Ru(0001)-(2×2) with 0.25 ML of O in hcp sites, surface Ru atom (bonded to 9 Ru, and to Hf of the adsorbate; 1.2 Å below the adsorbate-free surface's top heavy atom) beside the adsorbed product of the step HfCl4 → HfCl3* + Cl*, θ = 0.99 nm⁻² by RPBE ΔSCF on r²SCAN+rVV10 geometries (remark: its lab check passed, but had no case like this; the product may have lower forms) → Ru 3d5/2 core-electron binding energy (CEBE) from EF on a scale anchored to one measured line 279.52 eV, Ru 3d5/2 binding energy shift relative to the substrate peak -0.47 eV
bare RuAl(110), surface Ru atom (bonded to H, 6 Al and 4 Ru, and to C of the adsorbate; level with the adsorbate-free surface's top heavy atom) beside reacted SiMe3(NHSiMe3) (split into C5H16NSi2 (on Ru) and CH3 (on Ru)), coverage 1.00 per nm² by RPBE ΔSCF on r²SCAN+rVV10 geometries (remark: its lab check passed, but had no case like this; its calibration, in a metal, may not carry over; other products may be lower) → Ru 3d5/2 core-electron binding energy (CEBE) from EF on a scale anchored to one measured line 278.84 eV